Computed values

Task: estimate the r²SCAN result for Co2Ni5Cu (Immm).
Answer: Re ε<sub>r</sub> at 633 nm wavelength -14 and ε<sub>2</sub> at 633 nm 25